Task: estimate the PET-OMat-S (machine-learned potential) result for Nb4ReMo (space group Cmmm) (remark: without LO-TO splitting).
Answer: maximum zone-center phonon frequency (no LO-TO splitting) 244 1/cm